Computed values

Q: What does rVV10 give for GeSiP2 [P3m1] (P = 0.5 GPa)?
A: The change in volume is -1.673 %.